DFT results

Y at the [1-10] Σ11 (332) symmetric tilt grain boundary in bcc Mo, 1 solute atom per 0.93 nm² by RPBE (remark: the same calculation in r2SCAN missed its lab check) => segregation energy from a substitutional site in bulk Mo (negative if bound) (most stable site) -1.42 eV